[r²SCAN+rVV10] a bilayer of ZrSSe (Se-Zr-S from the bottom) on GaSe in AbbA BcA stacking, sites lettered from the bottom, anions in capitals, strained to a common lattice (remark: not checked against measurements): VBM relative to the vacuum level above (at 0.18 of the way from Γ to K) = -5.949 eV, contribution of layer 1 from the bottom to the valence band maximum = 86 %, contribution of layer 2 from the bottom to the valence band maximum = 14 %, vacuum-aligned CBM at M (top-side vacuum reference) = -5.138 eV, layer-projected weight of the conduction band minimum (CBM) on layer 1 from the bottom = 0.00 %, layer-projected weight of the conduction band minimum (CBM) on layer 2 from the bottom = 100 %
[DD-r²SCAN + one-dimensional multiphonon theory with HSE06 coupling] argutite (GeO2), Hg replacing Ge, spin-polarized, total moment 2 μB at charge state 0 and 1 μB at charge state -1 (remark: from an extrapolated curve; such values missed their lab check badly, and real capture can be far faster): direct nonradiative multiphonon electron capture cross section at room temperature, initial charge state 0 = 5.2e-24 cm²
[HSE06] ceria (CeO2), Sc replacing Ce, spin-polarized, total moment 2 μB at charge state +1 and 1 μB at charge state 0 (remark: the same atoms are lower as another defect): ΔQ (+1/0) = 3.09 amu^½ Å, maximum atomic displacement between charge states +1 and 0 = 0.31 Å
[HSE06] Zn-on-Hf substitutional defect near the amorphous HfO2/amorphous In3GaZn2O8 heterointerface, 1.7 Å from interface 2 in a-HfO2, coordinated by 6 O (remark: one site in one model; a metastable level; involves a charge at which the stack's own anions bond to each other; this method missed its lab check; includes rebonding): ε_vert(+1→0) − E_VBM(a-In3GaZn2O8) = 2.36 eV, Franck-Condon shift in the final state of the +1 → 0 charge transition = 1.50 eV, ε_vert(0→+1) − E_VBM(a-In3GaZn2O8) = 0.22 eV, Franck-Condon shift in the final state of the 0 → +1 charge transition = 0.63 eV, ΔQ (+1/0) = 8.7 amu^½ Å